compound & symmetry & system & method & remark & result \\
\hline
Au3Zr2Al & P4/mmm, #123 & - & LDA & doubtful & density of states within about 0.2 eV of the Fermi energy 0.726 states/eV per atom \\
NbMoRhAl & P4mm & - & PBEsol & - & density of states within about 0.2 eV of the Fermi energy 0.835 states/eV per atom; Fermi velocity averaged over the Fermi surface 2.961 10⁵ m/s; unscreened plasma energy averaged over polarisation directions 4.194 eV; ħω_p,ab 4.568 eV; bare c-axis plasma frequency ωp,c 3.322 eV; direction-averaged resistivity scaling figure of merit (ρ0λ) 10.13 10⁻¹⁶ Ω m² \\
Au2ScSb & I4/mmm, #139 & - & r2SCAN & - & density of states within about 0.2 eV of the Fermi energy 0.375 states/eV per atom; Fermi velocity averaged over the Fermi surface 7.772 10⁵ m/s; unscreened plasma energy averaged over polarisation directions 5.993 eV; ħω_p,ab 5.248 eV; bare c-axis plasma frequency ωp,c 7.257 eV; direction-averaged resistivity scaling figure of merit (ρ0λ) 12.75 10⁻¹⁶ Ω m² \\
GaNiMgSr & R3m, #160 & - & r2SCAN & - & density of states within about 0.2 eV of the Fermi energy 0.511 states/eV per atom; Fermi velocity averaged over the Fermi surface 5.329 10⁵ m/s; unscreened plasma energy averaged over polarisation directions 4.403 eV; ħω_p,ab 5.197 eV; bare c-axis plasma frequency ωp,c 2.034 eV; direction-averaged resistivity scaling figure of merit (ρ0λ) 15.98 10⁻¹⁶ Ω m² \\
Al3Co4Mo & P4/mmm, #123 & - & LDA & - & density of states within about 0.2 eV of the Fermi energy 0.771 states/eV per atom; spin polarisation of the electronic states near the Fermi level 19.70 %; maximum local spin moment 0.624 Bohr magnetons \\
In2Ru2YC & P4/mmm, #123 & - & BLYP & - & density of states within about 0.2 eV of the Fermi energy 0.562 states/eV per atom \\
Cu2MgCa3 & P4/mmm, #123 & - & r2SCAN+D3(BJ) & - & density of states within about 0.2 eV of the Fermi energy 0.779 states/eV per atom \\
MgCaSb & I4/mmm, #139 & - & r2SCAN & - & density of states within about 0.2 eV of the Fermi energy 0.206 states/eV per atom; Hill-averaged shear modulus GH 32.32 GPa; VRH Young's modulus 78.70 GPa; second-order elastic constant C11 87.56 GPa; second-order elastic constant C12 37.67 GPa; second-order elastic constant C13 17.15 GPa \\
Ni2AuSn & Cmcm & - & HISS & - & density of states within about 0.2 eV of the Fermi energy 0.330 states/eV per atom \\
Ru3As2 & P-3m1, #164 & - & r2SCAN & - & density of states within about 0.2 eV of the Fermi energy 0.569 states/eV per atom \\
Al3PdHf2 & R-3m, #166 & on the lattice of Hf2NiAl3 & LDA (VWN) & - & density of states within about 0.2 eV of the Fermi energy 0.898 states/eV per atom \\
GaPdO2 & P63/mmc, #194 & - & optPBE-vdW & - & density of states within about 0.2 eV of the Fermi energy 0.136 states/eV per atom \\
Al2Mo & Cmmm, #65 & - & optB86b-vdW & - & density of states within about 0.2 eV of the Fermi energy 0.715 states/eV per atom \\
LaYSn2 & Amm2 & - & PBEsol & - & density of states within about 0.2 eV of the Fermi energy 0.689 states/eV per atom; Fermi velocity averaged over the Fermi surface 3.590 10⁵ m/s; Hill-averaged shear modulus GH 33.77 GPa; VRH Young's modulus 86.63 GPa; unscreened plasma energy averaged over polarisation directions 3.062 eV; direction-averaged resistivity scaling figure of merit (ρ0λ) 21.55 10⁻¹⁶ Ω m² \\
CdSiN2 & I-4m2 & on the lattice of CdCN2 & LAK & - & density of states within about 0.2 eV of the Fermi energy 0.039 states/eV per atom \\
AuNiTe & P4/nmm, #129 & - & HSE06 & - & density of states within about 0.2 eV of the Fermi energy 0.334 states/eV per atom \\